Computed values

Calculations on a near-interface Ga vacancy with 3 added H in an amorphous Al₂O₃/amorphous InGaZnO₄ stack (z = 2.2 Å into amorphous InGaZnO₄, with z = 0 at interface 1) with HSE06 hybrid DFT (remark: one site in one model; an unsure charge correction; the passivant doesn't stay bonded at the defect; the defect moves or rebonds away from this site; its depth differs with its charge; not checked against measurements) yield a passivation energy gain relative to 3 free H atoms (positive = bound), for the Fermi level at EC in a-InGaZnO₄ of 10.74 eV.